Simulation summary

| compound | symmetry | experiment | theory | result |
|---|---|---|---|---|
| CsCl-type ZrOs | - | - | r2SCAN meta-GGA | ħΩ_p 4.8 eV; rms electron speed at EF 0.93 ×10⁶ m/s; N(EF) for both spins 0.18 per eV per atom; electron–phonon mass-enhancement parameter λ 0.11; transport electron-phonon coupling constant 0.10; λtr-weighted median phonon energy 20 meV |
| Y3Pd2AgIn3 | P-62m | - | r2SCAN meta-GGA | ħΩ_p 3.6 eV; rms electron speed at EF 0.45 ×10⁶ m/s; N(EF) for both spins 0.56 per eV per atom; electron–phonon mass-enhancement parameter λ 0.38; transport electron-phonon coupling constant 0.44; λtr-weighted median phonon energy 12 meV |
| ScZr3O | Pm-3m | - | r2SCAN meta-GGA | ħΩ_p 4.2 eV; rms electron speed at EF 0.35 ×10⁶ m/s; Allen–Dynes logarithmically averaged phonon energy 17 meV; α²F(ω)/ω-weighted RMS phonon energy 21 meV; λ⟨ω²⟩ 350 meV²; phonon energy at which the cumulative electron-phonon coupling λ(ω) reaches half its total 17 meV |
| Ti7SiN8 | Fm-3m | - | r2SCAN meta-GGA | ħΩ_p 5.4 eV; rms electron speed at EF 0.46 ×10⁶ m/s; Allen–Dynes logarithmically averaged phonon energy 30 meV; α²F(ω)/ω-weighted RMS phonon energy 38 meV; λ⟨ω²⟩ 1200 meV²; phonon energy at which the cumulative electron-phonon coupling λ(ω) reaches half its total 26 meV |
| YCu2Si2 | I4/mmm | - | r2SCAN meta-GGA | ħΩ_p 5.1 eV; rms electron speed at EF 0.82 ×10⁶ m/s; N(EF) for both spins 0.23 per eV per atom; electron–phonon mass-enhancement parameter λ 0.22; transport electron-phonon coupling constant 0.24; λtr-weighted median phonon energy 19 meV |
| Y4Mg3In | R-3m | - | r2SCAN meta-GGA | ħΩ_p 2.8 eV; rms electron speed at EF 0.30 ×10⁶ m/s; N(EF) for both spins 0.89 per eV per atom; electron–phonon mass-enhancement parameter λ 0.29; transport electron-phonon coupling constant 0.34; λtr-weighted median phonon energy 13 meV |
| CaZn2 | Imma | - | r2SCAN meta-GGA | ħΩ_p 4.7 eV; rms electron speed at EF 0.62 ×10⁶ m/s; N(EF) for both spins 0.45 per eV per atom; electron–phonon mass-enhancement parameter λ 0.38; transport electron-phonon coupling constant 0.39; λtr-weighted median phonon energy 13 meV |
| YRhB4 | Pbam | - | DFT (PBEsol) | ħΩ_p 3.0 eV; rms electron speed at EF 0.40 ×10⁶ m/s; N(EF) for both spins 0.22 per eV per atom; electron–phonon mass-enhancement parameter λ 0.41; transport electron-phonon coupling constant 0.41; λtr-weighted median phonon energy 49 meV |
| ZrCo2Si2 | I4/mmm | - | r2SCAN meta-GGA | ħΩ_p 4.4 eV; rms electron speed at EF 0.49 ×10⁶ m/s; N(EF) for both spins 0.41 per eV per atom; electron–phonon mass-enhancement parameter λ 0.21; transport electron-phonon coupling constant 0.23; λtr-weighted median phonon energy 21 meV |
| B2 ScCu | - | - | r2SCAN meta-GGA | ħΩ_p 5.5 eV; rms electron speed at EF 0.57 ×10⁶ m/s; N(EF) for both spins 0.62 per eV per atom; electron–phonon mass-enhancement parameter λ 0.49; transport electron-phonon coupling constant 0.63; λtr-weighted median phonon energy 8.6 meV |
| CaRuAsF | P4/nmm | - | r2SCAN meta-GGA | ħΩ_p 2.7 eV; rms electron speed at EF 0.44 ×10⁶ m/s; N(EF) for both spins 0.23 per eV per atom; electron–phonon mass-enhancement parameter λ 0.19; transport electron-phonon coupling constant 0.19; λtr-weighted median phonon energy 19 meV |
| Hf6CoBi2 | P-62m | - | r2SCAN meta-GGA | ħΩ_p 3.3 eV; rms electron speed at EF 0.40 ×10⁶ m/s; N(EF) for both spins 0.54 per eV per atom; electron–phonon mass-enhancement parameter λ 0.56; transport electron-phonon coupling constant 0.76; λtr-weighted median phonon energy 7.6 meV |
| Li5Tl2 | R-3m | - | PBEsol with spin–orbit coupling | ħΩ_p 5.2 eV; rms electron speed at EF 0.74 ×10⁶ m/s; N(EF) for both spins 0.33 per eV per atom; electron–phonon mass-enhancement parameter λ 0.55; transport electron-phonon coupling constant 0.55; λtr-weighted median phonon energy 6.1 meV |
| 4H-Ag | P63/mmc | Ag (Fm-3m): plasma energy 9.2 eV (Drude plasma energy) | r2SCAN meta-GGA | ħΩ_p 9.2 eV; rms electron speed at EF 1.45 ×10⁶ m/s; Allen–Dynes logarithmically averaged phonon energy 12 meV; α²F(ω)/ω-weighted RMS phonon energy 13 meV; λ⟨ω²⟩ 26 meV²; phonon energy at which the cumulative electron-phonon coupling λ(ω) reaches half its total 13 meV |
| PrZn3 | Pnma | - | r2SCAN meta-GGA | plasma frequency along the a axis 3.2 eV; ωp (E ∥ b) 3.0 eV; Drude plasma energy ħω_p in the c direction 3.4 eV |
| FeSn2 | I4/mcm | - | DFT (PBEsol) | Drude plasma frequency for carriers of each spin separately 1.5 eV; N(EF) per spin 0.12 per eV per atom; electron–phonon coupling constant λ for each spin channel 0.18; transport electron-phonon coupling constant for each spin channel 0.14 |
| CaSn | Cmcm | - | PBEsol with spin–orbit coupling | plasma frequency along the a axis 3.2 eV; ωp (E ∥ b) 2.5 eV; Drude plasma energy ħω_p in the c direction 3.5 eV |
| In2BiTe | R-3m | - | PBEsol with spin–orbit coupling | ħΩ_p 5.6 eV; rms electron speed at EF 0.86 ×10⁶ m/s; N(EF) for both spins 0.49 per eV per atom; electron–phonon mass-enhancement parameter λ 0.81; transport electron-phonon coupling constant 0.82; λtr-weighted median phonon energy 8.3 meV |
| Pr2MoC2 | P42/mnm | - | r2SCAN meta-GGA | ħΩ_p 2.1 eV; rms electron speed at EF 0.24 ×10⁶ m/s; N(EF) for both spins 0.53 per eV per atom; electron–phonon mass-enhancement parameter λ 0.50; transport electron-phonon coupling constant 0.53; λtr-weighted median phonon energy 25 meV |
| Ca3Pd7Zn2 | R-3m | - | r2SCAN meta-GGA | plasma frequency along the a axis 3.5 eV; Drude plasma energy ħω_p in the c direction 3.4 eV |
| LaIr2GeSi | I4mm | - | r2SCAN meta-GGA | ħΩ_p 4.1 eV; rms electron speed at EF 0.63 ×10⁶ m/s; N(EF) for both spins 0.29 per eV per atom; electron–phonon mass-enhancement parameter λ 0.25; transport electron-phonon coupling constant 0.25; λtr-weighted median phonon energy 14 meV |
| HoRuSi | Pnma | - | r2SCAN meta-GGA | ħΩ_p 3.0 eV; rms electron speed at EF 0.28 ×10⁶ m/s; N(EF) for both spins 0.77 per eV per atom; electron–phonon mass-enhancement parameter λ 0.56; transport electron-phonon coupling constant 0.56; λtr-weighted median phonon energy 16 meV |
| TiW7 | P4/mmm | - | r2SCAN meta-GGA | plasma frequency along the a axis 6.0 eV; Drude plasma energy ħω_p in the c direction 6.2 eV |
| Sc3Cu4Si4 | Immm | - | r2SCAN meta-GGA | ħΩ_p 3.2 eV; rms electron speed at EF 0.54 ×10⁶ m/s; Allen–Dynes logarithmically averaged phonon energy 23 meV; α²F(ω)/ω-weighted RMS phonon energy 28 meV; λ⟨ω²⟩ 110 meV²; phonon energy at which the cumulative electron-phonon coupling λ(ω) reaches half its total 25 meV |
| SrY2Se3 | P-3m1 | - | r2SCAN meta-GGA | ħΩ_p 3.1 eV; rms electron speed at EF 0.51 ×10⁶ m/s; N(EF) for both spins 0.36 per eV per atom; electron–phonon mass-enhancement parameter λ 0.48; transport electron-phonon coupling constant 0.62; λtr-weighted median phonon energy 11 meV |
| LaSn | Cmcm | - | PBEsol with spin–orbit coupling | plasma frequency along the a axis 1.5 eV; ωp (E ∥ b) 2.5 eV; Drude plasma energy ħω_p in the c direction 4.0 eV |
| B11 TiAu | P4/nmm | - | r2SCAN meta-GGA | ħΩ_p 4.1 eV; rms electron speed at EF 0.46 ×10⁶ m/s; Allen–Dynes logarithmically averaged phonon energy 16 meV; α²F(ω)/ω-weighted RMS phonon energy 22 meV; λ⟨ω²⟩ 120 meV²; phonon energy at which the cumulative electron-phonon coupling λ(ω) reaches half its total 15 meV |
| L21 ScNi2Al | - | - | r2SCAN meta-GGA | ħΩ_p 5.4 eV; rms electron speed at EF 0.53 ×10⁶ m/s; N(EF) for both spins 0.54 per eV per atom; electron–phonon mass-enhancement parameter λ 0.30; transport electron-phonon coupling constant 0.36; λtr-weighted median phonon energy 15 meV |
| Co3Ga2Ge | Cmmm | - | DFT (PBEsol) | spin-resolved plasma frequency (majority channel) 4.1 eV; majority-spin density of states at the Fermi level 0.30 per eV per atom; majority-spin electron–phonon coupling constant λ 0.48; majority-spin transport electron-phonon coupling constant 0.52; ħω_p (minority spin) 2.6 eV; Fermi-level DOS of minority-spin electrons 0.11 per eV per atom |
| Mo3B2 | P4/mbm | - | r2SCAN meta-GGA | ħΩ_p 5.8 eV; rms electron speed at EF 0.57 ×10⁶ m/s; N(EF) for both spins 0.46 per eV per atom; electron–phonon mass-enhancement parameter λ 0.67; transport electron-phonon coupling constant 0.67; λtr-weighted median phonon energy 24 meV |
| TaRu3 | P-6m2 | - | PBEsol with spin–orbit coupling | ħΩ_p 6.0 eV; rms electron speed at EF 0.48 ×10⁶ m/s; Allen–Dynes logarithmically averaged phonon energy 16 meV; α²F(ω)/ω-weighted RMS phonon energy 19 meV; λ⟨ω²⟩ 240 meV²; phonon energy at which the cumulative electron-phonon coupling λ(ω) reaches half its total 18 meV |
| HfGeS | P4/nmm | - | PBEsol with spin–orbit coupling | ħΩ_p 3.0 eV; rms electron speed at EF 0.59 ×10⁶ m/s; Allen–Dynes logarithmically averaged phonon energy 20 meV; α²F(ω)/ω-weighted RMS phonon energy 23 meV; λ⟨ω²⟩ 91 meV²; phonon energy at which the cumulative electron-phonon coupling λ(ω) reaches half its total 20 meV |